Computed values

Q: What does DFT (PBEsol) give for NbW in Cmmm?
A: The lattice constant a is 3.203 Å, the lattice constant b is 4.514 Å, the lattice constant c is 4.537 Å, the density is 14.01 g/cm³, the mean distance to the nearest neighbour is 2.768 Å and the shortest distance between two atoms is 2.768 Å.

Measurements on PtS2 (P-3m1) find a = 3.55, c = 5.03 Å (CdI2 type (C6)) and a density of 7.66 g/cm³ (hexagonal, powder).
Q: What does PBE+D3(BJ) give for PtS₂ in No. 164?
A: The lattice constant a is 3.579 Å, the lattice constant c is 4.668 Å, the density is 8.312 g/cm³, the mean distance to the nearest neighbour is 2.392 Å and the mean spacing of the layers is 4.668 Å.